Relaxed structures from a DFT study of the aqueous cleavage of the Ge-Si bond of GeH2(SiH3)-SiH3 (a cluster model of SiGe) by water; 4 further explicit waters

They can include metastable forms and fragments. Learned potentials proposed many of the starting structures.

The reactants' complex (1 Ge, 18 H, 5 O and 2 Si atoms, singlet), relaxed in B3LYP-D4 in a continuum of water:
26
pbc="F F F"
Si 1.105 -2.935 -0.724
Ge -0.928 -1.678 -0.696
Si -1.132 -0.294 -2.635
O 2 1.04 -0.332
O 1.614 -0.272 2.021
O -2.037 1.864 0.992
O -0.064 2.792 -0.651
O -0.583 0.932 3.111
H 2.267 -2.036 -0.948
H 1.067 -3.931 -1.828
H 1.306 -3.662 0.557
H -0.997 -0.819 0.58
H -2.124 -2.657 -0.654
H -1.424 -1.139 -3.824
H 0.135 0.439 -2.886
H -2.231 0.694 -2.478
H 0.169 3.678 -0.334
H 1.992 0.455 -1.105
H 0.219 0.476 2.748
H -0.796 2.488 -0.054
H 1.775 0.184 1.155
H -2.403 1.083 0.55
H 2.419 -0.124 2.538
H 1.253 1.676 -0.477
H -1.54 1.498 1.769
H -1.06 0.248 3.605

The products' complex (1 Ge, 18 H, 5 O and 2 Si atoms, singlet), relaxed in B3LYP-D4 in a continuum of water:
26
pbc="F F F"
Si 1.629 -0.534 -1.4
Ge 2.058 1.256 0.135
Si 1.054 -2.657 2.12
O -0.779 2.496 -2.024
O -1.278 1.001 1.939
O -2.146 0.148 -2.219
O 0.525 2.237 0.357
O -2.291 -0.916 0.289
H 0.479 -1.341 -0.928
H 1.32 0.021 -2.743
H 2.83 -1.401 -1.499
H 3.148 2.23 -0.366
H 2.382 0.795 1.567
H 0.087 -3.44 1.313
H 1.486 -3.46 3.291
H 2.238 -2.325 1.29
H -1.277 1.644 -2.127
H -0.141 2.502 -2.753
H 0.415 -1.405 2.588
H -0.765 0.571 2.64
H -3.054 0.294 -2.526
H -2.24 -0.243 -1.311
H 0.063 2.373 -0.511
H -0.601 1.469 1.378
H -3.2 -1.084 0.578
H -1.942 -0.233 0.92

An intermediate (1 Ge, 18 H, 5 O and 2 Si atoms, singlet), relaxed in B3LYP-D4 in a continuum of water:
26
pbc="F F F"
Si -0.382 0.977 2.17
Ge 1.784 1.411 1.242
Si -1.358 2.403 -1.328
O 1.458 -0.992 -1.433
O -1.144 -1.236 -1.763
O 1.657 1.355 -0.605
O -1.081 -2.799 0.579
O 1.611 -2.44 0.688
H -0.211 0.355 3.511
H -1.129 0.04 1.298
H -1.148 2.237 2.327
H 2.353 2.802 1.585
H 2.825 0.317 1.533
H -2.275 1.199 -1.59
H -1.728 3.168 -2.594
H -2.307 3.119 -0.376
H 0.48 -1.093 -1.657
H 1.595 -1.576 -0.598
H -1.549 -0.344 -1.704
H -1.497 -1.63 -2.577
H 0.766 1.77 -0.88
H 1.573 0.015 -1.107
H -1.567 -2.341 1.283
H -1.223 -2.247 -0.222
H 1.861 -1.866 1.429
H 0.637 -2.603 0.79

An intermediate (1 Ge, 18 H, 5 O and 2 Si atoms, singlet), relaxed in B3LYP-D4 in a continuum of water:
26
pbc="F F F"
Si -1.304 1.184 -0.262
Ge 0.971 0.97 0.431
Si -1.005 -2.791 0.262
O -1.119 -0.683 3.46
O 1.805 0.547 -1.391
O 0.147 1.493 2.529
O 1.218 2.512 -3.086
O 0.81 -1.689 -2.3
H -2.189 0.432 0.655
H -1.657 2.627 -0.203
H -1.467 0.7 -1.653
H 1.526 -0.311 1.047
H 1.826 2.228 0.598
H -2.445 -2.421 0.602
H -0.412 -2.47 1.639
H -1.146 -4.294 0.506
H -0.962 -1.382 2.789
H -2.081 -0.555 3.457
H 1.617 1.257 -2.071
H 1.458 -0.326 -1.774
H 0.862 1.718 3.146
H -0.318 0.704 2.928
H 1.816 2.599 -3.846
H 0.341 2.369 -3.477
H 1.478 -2.38 -2.438
H 0.23 -2.039 -1.547
